DFT results

* Ir(111) with one fcc-bound O atom per four top-layer Ir atoms (2×2 periodicity), Ti atom (bonded to 4 N, and to O of the surface) of intact adsorbed Ti(NMe2)4, adsorbed at an areal density of 0.98/nm²: RPBE ΔSCF on r2SCAN+rVV10 geometries (remark: its lab check passed, but had no case like this; partly dissociated, with a bond stretched by over 18%; its calibration, in a metal, may not carry over; less sure for a transition metal in a compound) Ti 2p3/2 core-level binding energy relative to EF (calibrated against one experimental peak) 455.18 eV
* isolated Cr atom on substrate-free 1T-PtSe2 single layer with a cross-layer Se vacancy pair on nearest-neighbour top and bottom sites, adsorption site, 46-atom periodic sheet: HSE06+rVV10 on r2SCAN+rVV10 geometries top filled electronic level, measured from the vacuum level on the side where the atom sits -5.59 eV, LUMO energy relative to the vacuum level on the atom's side -4.95 eV